DFT results

MgTi5N6 (C2/m), Zr substituting for Ti (site 3 of 3), 1 in 15 | HSE06 (remark: doubtful: it includes the strain energy of another functional's geometry) | substitution energy 0.5 eV
Ge3Sc10Te3 (P31m, trigonal), substitutional arsenic on the germanium site, substituted fraction x = 1/9 | PBEsol | substitution energy -0.6 eV
Ge4SeSn2Te5 (P3m1, trigonal), substitutional silver on the tin site (3-fold site), substituted fraction x = 1/6 | HSE06 (remark: doubtful: it includes the strain energy of another functional's geometry) | substitution energy 0.6 eV
YRu2GeP (I4mm), Cu substituting for Ru, 1 in 10 | r2SCAN+rVV10 | substitution energy 1.4 eV
Ag2F5Zn (Cc, monoclinic), substitutional cadmium on the zinc site, substituted fraction x = 1/4 | GAM (remark: doubtful: it includes the strain energy of another functional's geometry) | substitution energy 0.0 eV
ordered GaSe0.5S0.5 (R3m, rhombohedral), substitutional chlorine on the selenium site, substituted fraction x = 1/7 | r2SCAN+D3(BJ) | substitution energy 1.2 eV
Fe4Si3Ti (P4/mmm, tetragonal), substitutional arsenic on the silicon site (site 1 of 3), substituted fraction x = 1/12 | HSE06 | substitution energy 3.0 eV
AuCuSn2 (P1, triclinic), substitutional gallium on the tin site (site 3 of 6), substituted fraction x = 1/12 | PET-MAD-S 1.6 (machine-learned potential) (remark: doubtful) | substitution energy 0.0 eV
GeBi4STe6 (P-3m1), Sb substituting for Bi (next to 6 Te), 1 in 12 | vdW-DF3-opt1 (remark: doubtful: it includes the strain energy of another functional's geometry) | substitution energy 0.2 eV
Ge3Hf3Zr2 (P63/mcm, hexagonal), substitutional scandium on the zirconium site, substituted fraction x = 1/8 | r2SCAN+SOC (remark: doubtful: it includes the strain energy of another functional's geometry) | substitution energy 0.0 eV
HfMoSb4 (Cm), Bi substituting for Sb (next to 3 Hf and 2 Mo), 1 in 32 | r2SCAN | substitution energy 0.6 eV
Cu2Sb-type AlGeMn, substitutional vanadium on the manganese site, substituted fraction x = 1/8 | MS-PBEl (remark: doubtful: it includes the strain energy of another functional's geometry) | substitution energy -0.1 eV
AgPt3Sn4Sr2 (P-4m2, tetragonal), substitutional palladium on the platinum site (4-fold site), substituted fraction x = 1/12 | r2SCAN | substitution energy 0.2 eV
ordered Sn0.3Ge0.3Si0.4 (Cm, monoclinic), substitutional phosphorus on the germanium site (next to 1 Ge, 1 Si and 2 Sn), substituted fraction x = 1/9 | PBEsol | substitution energy 0.3 eV
InSbSe5Sn2 (P21, monoclinic), substitutional bismuth on the tin site (2-fold site), substituted fraction x = 1/8 | r2SCAN+rVV10 | substitution energy 0.7 eV
Be4FeSi (F-43m, cubic), substitutional manganese on the iron site, substituted fraction x = 1/8 | HSE06 | substitution energy 1.3 eV
wurtz-stannite Cu2S4SiZn, substitutional calcium on the copper site, substituted fraction x = 1/8 | BEEF-vdW (remark: doubtful: it includes the strain energy of another functional's geometry) | substitution energy -1.0 eV
GaNi2Si (P4/mmm, tetragonal), substitutional zinc on the nickel site, substituted fraction x = 1/16 | HSE06 | substitution energy 2.4 eV
HfSe8TaZr2 (C2/m, monoclinic), substitutional chlorine on the selenium site (site 4 of 4), substituted fraction x = 1/16 | MACE-MPA-0 (machine-learned potential) (remark: doubtful: it includes the strain energy of another functional's geometry) | substitution energy -0.9 eV
ordered Mg0.5Cd0.5S0.75Te0.25 (R3m, rhombohedral), substitutional arsenic on the tellurium site, substituted fraction x = 1/4 | HSE06 (remark: doubtful: it includes the strain energy of another functional's geometry) | substitution energy 1.8 eV
Ag6BiMg (P-6m2, hexagonal), substitutional cadmium on the silver site (site 2 of 2), substituted fraction x = 1/18 | PBEsol | substitution energy -0.1 eV
MnNa2O6Te (R3, rhombohedral), substitutional selenium on the oxygen site (3-fold site), substituted fraction x = 1/24 | MS-B86bl (remark: doubtful: it includes the strain energy of another functional's geometry) | substitution energy 3.1 eV
SbScSr (P4/nmm, tetragonal), substitutional hafnium on the scandium site, substituted fraction x = 1/8 | mBEEF (remark: doubtful: it includes the strain energy of another functional's geometry) | substitution energy 0.7 eV
NaCl-type GaTe, substitutional iodine on the tellurium site, substituted fraction x = 1/16 | r2SCAN (remark: doubtful) | substitution energy 0.1 eV
4Hb-TaS2 (P63/mmc), Sb substituting for Ta (site 1 of 2), 1 in 12 | PBEsol (remark: doubtful: it includes the strain energy of another functional's geometry) | substitution energy 4.3 eV
Ba2Ir3O9 (I23, cubic), substitutional ruthenium on the iridium site, substituted fraction x = 1/6 | vdW-DF (remark: doubtful: it includes the strain energy of another functional's geometry) | substitution energy -0.7 eV
Mo2N4TiV (P-6m2, hexagonal), substitutional carbon on the nitrogen site (next to 3 Mo and 3 V), substituted fraction x = 1/16 | optB88-vdW (remark: doubtful: it includes the strain energy of another functional's geometry) | substitution energy 1.6 eV
Au3NaTe4Ti (P-43m, cubic), substitutional arsenic on the tellurium site, substituted fraction x = 1/16 | PET-OMat-S (machine-learned potential) | substitution energy 0.5 eV
A15 Nb3Sn (Pm-3n), Hf substituting for Nb, 1 in 24 | HSE06 (remark: doubtful: it includes the strain energy of another functional's geometry) | substitution energy 0.2 eV
Ta2S3 (P6322), Nb substituting for Ta (site 1 of 3), 1 in 24 | PET-OMat-S (machine-learned potential) | substitution energy -0.1 eV
cubic Laves phase LaAl2 (Fd-3m), Cd substituting for Al, 1 in 32 | HSE06 (remark: doubtful: it includes the strain energy of another functional's geometry) | substitution energy 0.4 eV
Cs2GeSe4 (C2/m, monoclinic), substitutional barium on the cesium site (site 2 of 2), substituted fraction x = 1/12 | optB88-vdW (remark: doubtful: it includes the strain energy of another functional's geometry) | substitution energy -0.8 eV